DFT results

## Al2O3(1-102) (α phase, hydroxylated, terminal OH: 4.1 nm⁻², bridging OH: 4.1 nm⁻²), surface Al atom (bonded to 5 O, and to S of the adsorbate; 1.6 Å below the adsorbate-free surface's top heavy atom) beside reacted H2S (split into SH (on Al) and H (on O)), surface concentration Γ = 0.82 nm⁻²
r2SCAN+rVV10 results
remark: other products may be lower
distance from Al to its nearest bonded O neighbour: 1.89 Å
largest bonded Al–O distance: 2.06 Å
surface–adsorbate Al–S bond length: 2.35 Å